chalcopyrite copper indium sulfide, substitutional Gd impurity at the In site, site fraction 1/8
functional: MVS
net spin magnetisation per cell: 7 μ_B
highest spin magnetic moment among all atomic sites: 6.788 μ_B

PtFeSb6 (C2/m), substitutional Co impurity at the Pt site, site fraction 1/4
functional: DFT (r2SCAN)
net spin magnetisation per cell: 0.998 μ_B
highest spin magnetic moment among all atomic sites: 1.461 μ_B

CoIr2Mo (Amm2), neutral vacancy on the Ir sublattice (site 2 of 3), calculated in a cell of 32 atoms
functional: HSE12s
remark: doubtful
net spin magnetisation per cell: 16.15 μ_B

Bi2Sb4Se4Te5 (P1), neutral Se on the Sb site (site 2 of 4), calculated in a cell of 30 atoms
functional: B1WC
remark: doubtful
net spin magnetisation per cell: 0.000 μ_B
highest spin magnetic moment among all atomic sites: 0.000 μ_B

AlCrTaC (P-6m2), neutral vacancy on the Al sublattice (next to 6 Al and 6 Ta), calculated in a cell of 32 atoms
functional: DFT (PBEsol)
remark: doubtful
net spin magnetisation per cell: 0.000 μ_B

stannite CdCu2SiTe4 (I-42m), substitutional Sc impurity at the Cd site, site fraction 1/4
functional: DFT (r2SCAN)
remark: doubtful: the moment doesn't fit the electron count, so bands are partly filled on this k-mesh
net spin magnetisation per cell: 0.895 μ_B
highest spin magnetic moment among all atomic sites: 0.440 μ_B

CdSnZn2O4 (Pm), In substituting for Cd, 1 in 4
functional: DFT (LDA)
remark: doubtful
net spin magnetisation per cell: 0.002 μ_B
highest spin magnetic moment among all atomic sites: 0.000 μ_B

HgCd5S2Se4 (P3), substitutional Au impurity at the Cd site (next to 1 S and 3 Se), site fraction 1/15
functional: DFT (PBEsol)
remark: doubtful
net spin magnetisation per cell: 0.499 μ_B
highest spin magnetic moment among all atomic sites: 0.102 μ_B

hexagonal perovskite Ta4Ba5O15, substitutional Mn impurity at the Ta site (3-fold site), site fraction 1/4
functional: DFT (PBEsol)
net spin magnetisation per cell: 2 μ_B
highest spin magnetic moment among all atomic sites: 1.558 μ_B

Ni3Pt4Mo (C2/m), substitutional Au impurity at the Ni site (next to 4 Mo and 8 Pt), site fraction 1/12
functional: DFT (r2SCAN)
remark: doubtful
net spin magnetisation per cell: 13.7 μ_B

TaScBa2O6 (P4/mmm), neutral Sc on the Ta site, calculated in a cell of 40 atoms
functional: DFT (r2SCAN)
net spin magnetisation per cell: 2 μ_B
highest spin magnetic moment among all atomic sites: 0.200 μ_B

W3MoSe6Te2 (Imm2), neutral Mo-on-Te antisite, 24-atom cell
functional: TM
net spin magnetisation per cell: 2.001 μ_B
highest spin magnetic moment among all atomic sites: 1.470 μ_B

cotunnite hafnia, substitutional Au impurity at the Hf site, site fraction 1/8
functional: DFT (r2SCAN)
net spin magnetisation per cell: 1 μ_B
highest spin magnetic moment among all atomic sites: 0.307 μ_B

AuCo4Zr (F-43m), substitutional Al impurity at the Co site, site fraction 1/16
functional: DFT (r2SCAN)
remark: doubtful
net spin magnetisation per cell: 22.7 μ_B

SnSc6MgN8 (P-42m), substitutional C impurity at the N site (next to 1 Mg and 3 Sc), site fraction 1/16
functional: DFT (r2SCAN)
net spin magnetisation per cell: 1 μ_B
highest spin magnetic moment among all atomic sites: 0.555 μ_B

Mg3Zn4S2Se5 (R3m), neutral Zn vacancy (site 3 of 4), 42-atom cell
functional: r2SCAN+D3(BJ)
remark: doubtful: the moment doesn't fit the electron count, so bands are partly filled on this k-mesh
net spin magnetisation per cell: 1.747 μ_B
highest spin magnetic moment among all atomic sites: 0.304 μ_B

PdSnSe3 (C2/m), neutral Sn vacancy, 30-atom cell
functional: PBEsol+SOC
remark: doubtful: the moment doesn't fit the electron count, so bands are partly filled on this k-mesh
net spin magnetisation per cell: 1.127 μ_B
highest spin magnetic moment among all atomic sites: 0.221 μ_B
maximum absolute site-resolved orbital moment m_orb: 0.046 μ_B

Cd6STe5 (P3m1), substitutional Ag impurity at the Cd site (site 4 of 6), site fraction 1/18
functional: PBEsol+D3(BJ)
remark: doubtful: the moment doesn't fit the electron count, so bands are partly filled on this k-mesh
net spin magnetisation per cell: 0.521 μ_B
highest spin magnetic moment among all atomic sites: 0.085 μ_B

Ca2KO6I (R3), substitutional Sr impurity at the K site, site fraction 1/4
functional: hybrid DFT (HSE06)
remark: doubtful
net spin magnetisation per cell: 0.000 μ_B
highest spin magnetic moment among all atomic sites: 0.000 μ_B

RuAsP (P2/m), neutral Ru-on-As antisite, 24-atom cell
functional: DFT (r2SCAN)
net spin magnetisation per cell: 1.056 μ_B
highest spin magnetic moment among all atomic sites: 0.802 μ_B

TcNiBr6 (P-31m), neutral native Br interstitial, calculated in a cell of 24 atoms
functional: PBEsol+SOC
remark: doubtful: the moment doesn't fit the electron count, so bands are partly filled on this k-mesh
net spin magnetisation per cell: 5.649 μ_B
highest spin magnetic moment among all atomic sites: 1.083 μ_B
maximum absolute site-resolved orbital moment m_orb: 0.086 μ_B

IrBaNaH6 (F-43m), substitutional Ru impurity at the Ir site, site fraction 1/4
functional: DFT (r2SCAN)
net spin magnetisation per cell: 1 μ_B
highest spin magnetic moment among all atomic sites: 0.924 μ_B

ZnKP (P63/mmc), substitutional Ge impurity at the P site, site fraction 1/8
functional: r2SCAN+rVV10
remark: doubtful: the moment doesn't fit the electron count, so bands are partly filled on this k-mesh
net spin magnetisation per cell: 0.556 μ_B
highest spin magnetic moment among all atomic sites: 0.116 μ_B

Sc2Ba2O5 (Ima2), neutral Cu interstitial, calculated in a cell of 36 atoms
functional: DFT (PBEsol)
net spin magnetisation per cell: 1 μ_B
highest spin magnetic moment among all atomic sites: 0.089 μ_B